Computed values

- clean IrO2(110), etch step *OH + *OH → *O + H2O(g) (H2O forming from OH and a neighbouring OH; once the site has reacted with 2 HCl), cell area 1.20 nm²: r2SCAN+rVV10 (remark: not checked against measurements; the initial surface may have a lower form) activation energy 2.77 eV
- TiN [Fm-3m], Sb migration by the vacancy mechanism, on Ti's site, paired with a vacancy of Ti, rich limits set by the pure elements or spontaneous vacancies, ignoring other compounds: optB86b-vdW on r2SCAN geometries (remark: the same calculation in r2SCAN missed its lab check; diffusion in real samples may be far faster) activation energy of diffusion with equilibrium vacancies, Ti-rich 5.87 eV, activation energy of diffusion with equilibrium vacancies, N-rich 3.36 eV
- ruthenium monoaluminide [#221], Bi solute, chemical potentials bounded by the elemental phases or spontaneous vacancy formation, competing compounds not considered: DFT (r2SCAN) (remark: this method missed its lab check; may not be converged with the cell's size; this route is in doubt) equilibrium activation energy for diffusion by the Ru vacancy mechanism, relative to its most stable site (Ru-rich limit) 5.00 eV, equilibrium activation energy for diffusion by the Ru vacancy mechanism, relative to its most stable site (Al-rich limit) 2.49 eV
- amorphous In-Ga-Zn oxide (In:Ga:Zn = 5:1:3), O atom (bonded to 3 In and 1 Zn; 3.70 Å from the defect) at interstitial H (charge +1; as a hydroxyl; nearest metals In at 2.5 Å, In at 2.6 Å, Zn at 2.6 Å, In at 2.7 Å and Zn at 2.7 Å): HSE06 on r2SCAN geometries (remark: such values missed their lab check; a learned potential made the glass) C_Q (e²qQ/h) of ¹⁷O 1.99 MHz
- amorphous GaZnO_x (Ga/Zn = 5/1), Ga atom (bonded to 4 O; to 5 O without the defect; 2.34 Å from the defect) at an O vacancy (charge +2; the missing O was bonded to 4 Ga; nearest metals Ga at 2.0 Å, Ga at 2.1 Å, Ga at 2.3 Å, Ga at 2.4 Å and Ga at 3.6 Å): HSE06 on r2SCAN geometries (remark: such values missed their lab check; a learned potential made the glass; the sign means little, as η is near 1) C_Q (e²qQ/h) of ⁷¹Ga -9.5 MHz
- interstitial-type H defect near the interface of a monoclinic HfO2(001) layer on non-crystalline SiO2, 0.2 Å into the amorphous SiO2 from interface 2, bonded to 1 O at charge +2, bonded to 1 Hf + 1 Si at charge -1, Fermi level at the VBM of monoclinic HfO2, against H2 molecules: DFT (r2SCAN) (remark: one site in one model; includes a wider rearrangement of the stack; its rebonding leaves an atom further out short of a bond; the H stays a proton, with its electrons on the stack's own atoms; not checked against measurements) E^f (q = 0) 1.71 eV
- pristine (-111) facet of m-ZrO2, I atom (bonded to Zr of the surface; accepting an H bond from O) of reacted HI (split into I (on Zr) and H (on O)), adsorbate coverage of 0.75 per nm²: HSE06 ΔSCF on r2SCAN+rVV10 geometries (remark: not checked against measurements; other products may be lower) I 3d5/2 binding energy shift relative to I bonded to H in gas-phase HI -3.52 eV
- zircon-type ZrSiO4, F substituting for O next to La substituting for Zr, charge +1, spin 1/2, about C1 symmetry, nucleus: O with 1 Si at 1.66 Å and 2 Zr at 2.21 to 2.30 Å, 2.26 Å from the atom with the most spin: hybrid DFT (HSE06) (remark: the defect's images may have set the spin's place) ¹⁷O principal hyperfine coupling constant (smallest in magnitude) 2.99 MHz, ¹⁷O principal hyperfine coupling constant (middle by magnitude) 4.49 MHz, oxygen-17 hyperfine interaction tensor eigenvalue farthest from zero -170 MHz, core-polarisation term of the isotropic ¹⁷O HFCC 49.1 MHz
- OH-terminated MgO(111) with a bridging OH density of 13.1 nm⁻², C atom (bonded to 3 H and In; one of 3 alike) of intact adsorbed InMe3, adsorbate coverage of 1.09 per nm²: PBEsol ΔSCF on r2SCAN+rVV10 geometries (remark: not checked against measurements) C 1s core-electron binding energy shift (ΔCEBE) from C attached to 3 H and one In in gaseous Me3In -2.47 eV
- diamond(111) fully terminated by H, one H per top-layer C atom, ordered monolayer of the alkene C14H28 (C-H* + R-CH=CH2 → C-CH2CH2R*, R = dodecyl), 4.56 molecules/nm², 1 per cell: rev-vdW-DF2 (remark: this kind of calculation missed its lab check) ML thickness (top atom of uncoated substrate to top atom of film, leaving out H) 14.9 Å
- NH2/H-terminated GaN(10-10) (one NH2 on each surface Ga, one H on each surface N), band of the wag of NH2 bonded to Ga (2 modes per cell) at the reacting site before the step N-H* + SiMe3(NMe2) → N-SiMe3* + HNMe2, simulation cell of 1.0 nm²: DFT (PBEsol) (remark: not checked against measurements; rough, from few k-points) in-plane IR intensity per cell (x + y) 190 km/mol
- amorphous GaZnO_x (Ga/Zn = 2/1), O atom (bonded to 3 Ga and 1 Zn at 1.89 to 2.08 Å), sample 5, generated by quenching, no defect introduced: LAK on r2SCAN geometries (remark: such values missed their lab check; a learned potential made the glass) C_Q (e²qQ/h) of ¹⁷O -1.59 MHz
- α-cristobalite SiO2(101) with 4.9 single silanols per nm², reaction O-H* + BCl3 + pyridine → O-BCl2* + pyridine·HCl (first ligand exchange), 1.63 nm² cell: r2SCAN+rVV10 (remark: the saddle covers only a later part of the step) zero-point correction to the activation barrier (from the start of the path) -0.02 eV, ZPE correction to the TS energy (relative to separated reactants) 0.12 eV
- substitutional Si on the Hf site near the interface of orthorhombic Hf0.5Zr0.5O2(100) on amorphous SiO2, z = 0.1 Å into a-SiO2 (z = 0 at interface 1), bonding neighbors: 6 O: TASK (remark: one site in one model; shallow levels aren't counted; includes a wider rearrangement of the stack) q_stable at EF = E_VBM of orthorhombic Hf0.5Zr0.5O2 0.00 e, favored charge state at EF = EC of orthorhombic Hf0.5Zr0.5O2 -2 e
- GaF3(01-12) at its sixfold site, top Ga atom (originally bonded to 6 F) carrying 2 acac (the surface has 2 F fewer), 2.01 nm² cell: r2SCAN+rVV10 (remark: a state may be metastable) Bader charge q of the gallium atom 2.19 e, sum of the Bader charges of the ligands -1.15 e, outward displacement of the Ga atom 0.01 Å, length of the shortest bond between Ga and a surface atom 1.89 Å, remaining back-bond count of the Ga atom to the surface 4
- hydroxylated cubic bixbyite In2O3(111) (3.4 bridging OH/nm²), N atom (in C8H24N4Ta; bonded to 2 C and Ta; accepting an H bond from O; one of 2 alike) of the adsorbed product of the step O-H* + Ta(NMe2)5 → O-Ta(NMe2)4* + HNMe2, adsorbate coverage of 0.56 per nm²: r2SCAN+rVV10 (remark: the product may have lower forms) N-C bond length (min) 1.45 Å, distance from N to its farthest bonded C neighbor 1.46 Å, bond length d(N-Ta) 2.08 Å, H···A hydrogen-bond length (accepted from O) 2.07 Å, vertical position with respect to the top non-H surface atom prior to adsorption 2.4 Å